First-principles data

Formula  System  Method  Remark  ΔE_B(Ga 2p3/2) relative to the substrate line [eV]
adsorbate-free β-Ga2O3(010)  surface Ga atom (bonded to 3 O, and to N of the adsorbate; 0.1 Å below the adsorbate-free surface's top heavy atom) beside intact adsorbed pyridine, surface concentration Γ = 0.73 nm⁻²  HSE06 ΔSCF on r2SCAN+rVV10 geometries  its lab check passed, but had no case like this; the surface is metastable, as it has a lower form  -0.13